{"formula": "ZnNiO2 (zinc nickel oxide)", "sg": "R-3m", "case": "temperature: 300", "xc": "Boltzmann equation in r²SCAN+U", "average phonon linewidth-to-frequency ratio at 300 K from the Boltzmann transport equation with r2SCAN+U [%]": 3.53, "coherence fraction κ_C/κ_L at 300 K (r2SCAN+U, BTE) [%]": 2.79}